First-principles data

[PBEsol+DMFT] Co1 Mn7 (R-3m): calculated Eg = 0.00 eV
[PBEsol0] Br1 C3 F3 N2 S3 (P2₁/m), at the lattice parameters of C₃H₃BrN₂S₃: calculated Eg = 2.88 eV
[HISS] Co2 Fe1 Ru5 (Cmmm), at the lattice parameters of FeCo₂Ni₅: calculated Eg = 0.00 eV
[SOGGA] Pt1 S1 (F-43m): calculated Eg = 0.00 eV [experiment: Pt1 S1 (P42/mmc): band gap = 0.64 eV (thermal gap)]
[HSE06 hybrid DFT] La1 Si2 Sr1 Zn2 (P-3m1), biaxially strained by +1.5% in the (0001) plane: calculated Eg = 0.00 eV
[HSE06 hybrid DFT] Ca2LaRuO6 (P-1) (remark: doubtful): calculated Eg = 2.21 eV
[HSE06 hybrid DFT] La4 P1 Pd1 S2 (P2/m): calculated Eg = 0.00 eV
[WC] Sn2Ge2C3 (R3m): calculated Eg = 0.00 eV